Simulation summary

Q: What does r2SCAN+rVV10 give for LaMg3As3 (R-3)?
A: The gap slope with pressure is -11.6 meV/GPa, the theoretical gap slope with log volume is 0.66 eV, the theoretical least direct gap slope with log volume is 0.01 eV and the hydrostatic bulk modulus is 57.0 GPa.

Task: estimate the r2SCAN+U result for Na$_{3}$TbMo$_{2}$O$_{6}$ (C2/m, no. 12) (remark: 4f levels left out; 4f moments left out).
Answer: gap slope with pressure 64.8 meV/GPa, theoretical gap slope with log volume -6.48 eV, theoretical least direct gap slope with log volume -6.45 eV, log moment slope with log volume 0.20 and hydrostatic bulk modulus 100 GPa